BeCdO₄Sn (#112) | MACE-MPA-0 (machine-learned potential) | bulk modulus B 83 GPa
MoAu3 (R-3m) | MACE-MPA-0 (machine-learned potential) | bulk modulus B 150 GPa
ordered Hg₀.₇₅Zn₀.₂₅S₀.₂₅Te₀.₇₅ (#160) | Stillinger-Weber (force field) | bulk modulus B 50 GPa
neptunium monosulfide (#221) | PBEsol+D3(BJ) | bulk modulus B 122 GPa